Within PBEsol, In4NP2Sb (P-4m2) is found to have a θD^el of 246.3 K.
Al2SeS (P2/m) was studied in PBEsol, where its θD^el equals 255.6 K.
Within PBEsol, Pd4Au (Immm) is found to have a θD^el of 254.4 K.
Within BEEF-vdW, PtNb (P4/mmm) is found to have a θD^el of 358.6 K.
InNaCs2Br3Cl3 (Fmm2) was studied in MACE-MPA-0 (machine-learned potential), where its θD^el equals 162.1 K.
AlZrC2 (P4/mmm) was studied in r2SCAN, where its θD^el equals 676.7 K.
Ca2H2BrI (P4mm) was studied in PBEsol+D3(BJ) (remark: doubtful: it relaxed to a cell whose proportions differ from the given one's by over 8%), where its θD^el equals 315.3 K.
Within PBEsol, GaIn3SbAs3 (Amm2) is found to have a θD^el of 240.5 K.
SnBa6GeO2 (Fm-3m) was studied in AM05, where its θD^el equals 228.8 K.
Al2CO (P-4m2) was studied in PBEsol, where its θD^el equals 813.3 K.
Within PBEsol, Cd6MgO7 (Imm2) is found to have a θD^el of 236.9 K.
Ag2Te2Se (C2/m) was studied in optB88-vdW, where its θD^el equals 113.7 K.
Within PBEsol+D4, KIBr2 (R-3m) is found to have a θD^el of 95.81 K.
Ti4SiGe3Te4 (I-42m) was studied in MACE-MPA-0 (machine-learned potential), where its θD^el equals 391.7 K.
Within PET-OMat-S (machine-learned potential), Al3NPAs (Imm2) is found to have a θD^el of 527.8 K.
Within PBEsol, GaIr2Ta (P4/mmm) is found to have a θD^el of 357.6 K.
NaInS2 (R3m) was studied in PBEsol, where its θD^el equals 289.4 K.
Within PBEsol, HfScP2 (R-3m) is found to have a θD^el of 438.3 K.
Within PBEsol, SrCd2H6 (P-31m) is found to have a θD^el of 207.8 K.
Al6ScInN8 (P3m1) was studied in PBEsol, where its θD^el equals 666.6 K.
Within PBEsol, TaAgTe3 (Cmcm) is found to have a θD^el of 211.1 K.
TiLa2SrO6 (R-3) was studied in PBEsol, where its θD^el equals 390.5 K.
Within PBEsol, In5GaP2Bi4 (C2) is found to have a θD^el of 171.0 K.
Ga3In3PAs5 (Pmm2) was studied in PET-OMAD-S (machine-learned potential), where its θD^el equals 268.0 K.